{"compound": "GeSi3O8", "space_group": "C2/m, no. 12", "system": "(100) plane strained biaxially by +0.5%", "method": "GGA-PBEsol", "lattice constant a [Å]": 8.447, "lattice constant b [Å]": 5.501, "c [Å]": 4.277, "D_calc [g/cm³]": 4.761, "nearest-neighbor distance averaged over all atoms [Å]": 1.785, "shortest Ge–neighbor distance in the first coordination shell [Å]": 1.866}